Crystal  Symmetry  Functional  Result
La3Pd4Si4  Immm, orthorhombic  r²SCAN  NN Si–Si separation 2.41 angstrom; closest Pd–Si contact distance 2.46 angstrom; closest La–Pd contact distance 3.23 angstrom; closest La–Si contact distance 3.23 angstrom
ScVCu4Zn2  P4/mmm  r²SCAN  volume per atom 13 A^3/atom
FrKNaSb  P-3m1, trigonal  r2SCAN+rVV10  density-of-states mass of conduction electrons 0.15 m0; 300 K effective density of conduction-band states N_C 1.4e+18 per cm³; spacing of the two lowest CBs 1.83 eV; hole effective mass 2.9 m0; density of states effective mass of holes 5.1 m0; hole effective density of states (Nv) at 300 K 2.9e+20 per cm³
Ag4TeF10  I4/m, tetragonal  r²SCAN  F 2p orbital occupancy per atom 5.6; F 2p-band center vs. E_F (occupied states) -3.98 eV
Yb2ScNbO6  Fm-3m, cubic  HSE  calculated lowest direct bandgap 1.93 eV; calculated band gap including spin-orbit coupling 1.29 eV; calculated min. direct gap (incl. SOC) 1.29 eV
Ra2MnPuO6  Fmmm, orthorhombic  r2SCAN+U  net magnetization 0.0 μB/atom
NaYZn2F8  I422, tetragonal  r²SCAN  heat of formation -3.2 eV atom⁻¹
Pd12Ga3Al  P4/mmm, tetragonal  r²SCAN  Al-site V_zz -0.11 ×10²¹ V/m²; η of the EFG at Al 0.00; magnitude of the Al quadrupole coupling constant 0.401 MHz; highest ν_NQR(Al) 0.120 MHz
Tl2PbNpF8  I-4m2, tetragonal  r²SCAN  density-of-states mass of conduction electrons 31 m0; 300 K effective density of conduction-band states N_C 4.4e+21 per cm³; separation between the lowest conduction band and the next one of the same spin 0.00 eV; absolute energy difference between the majority- and minority-spin conduction band edges 0.97 eV; hole effective mass 5.2 m0; density of states effective mass of holes 3.0 m0
C6H4O2NI  P21  r2SCAN+rVV10 shifted to the HSE06 gap  RI (long-wavelength limit) 1.90; high-frequency dielectric constant ε_∞ 3.62; 589 nm refractive index 1.98; zero-frequency electronic birefringence Δn(0) 0.322; refractive-index anisotropy at 589 nm 0.352; Abbe's number 14
La3Co2In7  Cmmm  r²SCAN  heat of formation -0.4 eV atom⁻¹
Cs4P2Se9  C2/c, monoclinic  HSE  calculated lowest direct bandgap 2.44 eV; calculated band gap including spin-orbit coupling 2.43 eV